Computed values

crystal & space group & case & theory & remark & formation energy per atom [eV per atom] & observed \\
\hline
Pd2GeSi & P21/m & - & DFT (PBE) & doubtful: it includes the strain energy of another functional's geometry & -0.48 & - \\
VCoNiSi$_{6}$ & I4mm & - & PET-OMat-S (machine-learned potential) & - & -0.31 & - \\
MgCd$_{4}$HgSe$_{3}$S$_{3}$ & Cm & - & r2SCAN meta-GGA & - & -0.80 & - \\
otavite (CdCO3) & R-3c & - & DFT (PBE) & doubtful: it includes the strain energy of another functional's geometry & -1.36 & formation enthalpy -750.6 kJ/mol \\
Nb$_{4}$As$_{3}$P & C2 & - & PET-MAD-S 1.6 (machine-learned potential) & - & -0.86 & - \\
HfSnO4 & Pmn21 & - & DFT (PBEsol) & - & -2.62 & - \\
Ga$_{6}$Te$_{2}$SeS$_{3}$ & - & sheet & DFT (PBE) & - & -0.53 & - \\
CdHgSeTe & R3m & - & DFT (PBEsol) & - & -0.30 & - \\